Compound; Space group; Theory; Result
NaCeCdCl6; P-31c; r2SCAN+U; "Cd–Cl nearest-neighbor distance 2.65 angstrom; Ce–Cl nearest-neighbor distance 2.78 angstrom; Na–Cl nearest-neighbor distance 2.86 angstrom"
Na2ScF5; Cmcm; r2SCAN; "Sc–F nearest-neighbor distance 1.97 angstrom; Na–F nearest-neighbor distance 2.20 angstrom"
KNaPuF6; P-31c; r2SCAN; "Pu–F nearest-neighbor distance 2.16 angstrom; Na–F nearest-neighbor distance 2.30 angstrom; K–F nearest-neighbor distance 2.67 angstrom"
Pd4Sn; Fdd2; r2SCAN; Pd–Sn nearest-neighbor distance 2.68 angstrom
PrMg3; Fm-3m; r2SCAN; "nearest-neighbour Mg–Mg distance 3.22 angstrom; Pr–Mg nearest-neighbor distance 3.22 angstrom"
Ba3In2PuO9; P-3m1; r2SCAN; "Pu–O nearest-neighbor distance 2.06 angstrom; In–O nearest-neighbor distance 2.10 angstrom; Ba–O nearest-neighbor distance 2.85 angstrom"
Nb3SeI6Cl; P3m1; r2SCAN+rVV10; "Nb–Se nearest-neighbor distance 2.52 angstrom; Nb–I nearest-neighbor distance 2.74 angstrom; Nb–Cl nearest-neighbor distance 2.83 angstrom"
YInGa2Br6; R3; r2SCAN+rVV10; "Y–Br nearest-neighbor distance 2.78 angstrom; Ga–Br nearest-neighbor distance 3.04 angstrom; In–Br nearest-neighbor distance 3.20 angstrom"
ScPd3Cu2; Cmmm; r2SCAN; "Pd–Cu nearest-neighbor distance 2.59 angstrom; Sc–Pd nearest-neighbor distance 2.63 angstrom"
Rb6GeF12; R-3; r2SCAN; "Ge–F nearest-neighbor distance 1.81 angstrom; nearest-neighbour F–F distance 2.35 angstrom; Rb–F nearest-neighbor distance 2.71 angstrom"
Na3Y2NpS6; C2/m; r2SCAN; "Y–S nearest-neighbor distance 2.75 angstrom; Np–S nearest-neighbor distance 2.81 angstrom; Na–S nearest-neighbor distance 2.89 angstrom"
ZnV2O(PO4)2; Pnma; r2SCAN+U; "P–O nearest-neighbor distance 1.48 angstrom; V–O nearest-neighbor distance 1.92 angstrom; Zn–O nearest-neighbor distance 2.05 angstrom"
Ag3Sn; P-6m2; r2SCAN; "nearest-neighbour Ag–Ag distance 2.87 angstrom; Ag–Sn nearest-neighbor distance 3.07 angstrom"
TiNb7; I4/mmm; r2SCAN; "nearest-neighbour Nb–Nb distance 2.83 angstrom; Ti–Nb nearest-neighbor distance 2.86 angstrom"
Bi2MnGeS6; R3; r2SCAN; "Ge–S nearest-neighbor distance 2.40 angstrom; Mn–S nearest-neighbor distance 2.47 angstrom; Bi–S nearest-neighbor distance 2.72 angstrom"
VMoB3; Cmcm; r2SCAN; "nearest-neighbour B–B distance 1.75 angstrom; V–B nearest-neighbor distance 2.19 angstrom; Mo–B nearest-neighbor distance 2.35 angstrom"